First-principles data

formula & system & functional & remark & log10(equilibrium coverage) of the molecularly adsorbed species at 250 °C, as a fraction of sites and with reactions neglected \\
\hline
amorphous Si$_3$N$_4$ bearing 4.3 fluorine atoms and 4.3 NH groups per square nanometer & methoxo(methyl)bis(methylcyclopentadienyl)hafnium adsorbed, surface cell area 1.16 nm², p = 10 Pa & transition-state theory on HSE06-D3(BJ)//r2SCAN+rVV10 & not checked against measurements; one patch of a glass that a learned potential made; the slab has a lower form & -4.7 \\